Calculated properties

1T-titanium ditelluride (P-3m1, trigonal) / r²SCAN+rVV10 / density of states within about 0.2 eV of the Fermi energy 0.391 states/eV per atom / average band velocity magnitude at E_F 4.031 10⁵ m/s
CaHfH6 (R-3m) / DFT (PBE) / density of states within about 0.2 eV of the Fermi energy 0.055 states/eV per atom
TiVGe4 (F222) / DFT (PBEsol) / density of states within about 0.2 eV of the Fermi energy 0.421 states/eV per atom
face-centered cubic tungsten / r²SCAN+rVV10 / density of states within about 0.2 eV of the Fermi energy 1.225 states/eV per atom / average band velocity magnitude at E_F 4.842 10⁵ m/s